First-principles data

triclinic Au1 Ga1 Ge1 Se1 Te3 (P1, No. 1) by MACE-MPA-0 (machine-learned potential) => B0 25 GPa
orthorhombic Ge2 N2 O1 (Cmc2_1, No. 36), (010) surface, thickness t = 5.8 Å by PBE => IP 6.41 eV
B2 AlRh (Pm-3m), Zn substituting for Al, 1 in 16 by PBE => ΔE_sub 0.83 eV
rhombohedral C2 Ge1 Si1 (R3m, No. 160) by r2SCAN+D3(BJ) => calculated VBM–CBM gap 1.77 eV